DFT results

TaSbO5 (I4mm, no. 107) by LDA+U → calculated band gap 1.6 eV
MnS (P63/mmc, no. 194) by DFT-PBEsol → net spin moment 0.0 μB per atom
GeSi5C6 (P3m1, no. 156) by HSE06@PBE → calculated min. direct gap 4.128 eV
ScAlSi (P-6m2, no. 187) by PET-OMat-S (machine-learned potential) → mean atomic volume 18 Å^3/atom